First-principles data

When [Ga(C<sub>2</sub>H<sub>3</sub>N)(H<sub>2</sub>O)<sub>5</sub>]³⁺(aq) (octahedral, singlet, ligand bound by 1 N; ligand, in any protonation state: acetonitrile) is calculated with B3LYP-D4/C-PCM with 12 explicit outer waters (remark: a structure keeps a stray imaginary mode), the average distance between Ga and the ligand's coordinating N is 2.055 Å, the mean Ga–O(aqua) distance is 2.000 Å, the no. of H-bonds donated to outer H₂O is 10 and the number of hydrogen bonds donated to the solute by outer-shell water molecules is 2.